Computed values

compound, symmetry, functional, remark, E_form [eV per atom], expt.
CsBiF6, R-3, DFT (PBEsol), -, -2.25, -
Sn3Ge4SiC2, "Cm, monoclinic", MACE-MPA-0 (machine-learned potential), -, 0.43, -
Ba2SrCaTi4O12, "I4/mmm, tetragonal", r2SCAN meta-GGA, -, -3.41, -
Sr2HfZrS6, "I4/m, tetragonal", MACE-MPA-0 (machine-learned potential), -, -1.75, -
HfSiO4, "Fmmm, orthorhombic", r2SCAN meta-GGA, -, -3.24, "HfSiO4 (hafnon (zircon structure), I41/amd): formation enthalpy -2050.6 kJ/mol (298 K, drop solution calorimetry)"
TiNbB2, "Amm2, orthorhombic", DFT (PBE), -, -0.83, -
RuCuAl4, "P4/nmm, tetragonal", PBE+rVV10L, doubtful: it includes the strain energy of another functional's geometry, -0.22, -
WMo3, Cmmm, DFT-LDA, doubtful: it includes the strain energy of another functional's geometry, 0.01, -
Sn3Ge, "P3m1, trigonal", PBE+D3(BJ), -, 0.07, -
ScIn2AlN4, "Cmmm, orthorhombic", DFT (PBE), doubtful: the cell's symmetry or starting geometry may have kept it from a lower structure, -0.45, -
Zr2CN, "R-3m, rhombohedral", MACE-MPA-0 (machine-learned potential), -, -1.37, -
Ta3NbC4, "Pm-3m, cubic", r2SCAN meta-GGA, -, -0.73, -
RbAuS, Cmcm, SevenNet-l3i5 (machine-learned potential), -, -0.78, -
ZrTi3N4, R-3m, DFT (PBE), -, -1.71, -
Sn2SiGeO8, "P1, triclinic", SevenNet-0 (machine-learned potential), -, -1.78, -
MgCd2Hg2S2Te3, "Cm, monoclinic", PBE+D3(BJ), doubtful: it includes the strain energy of another functional's geometry, -0.43, -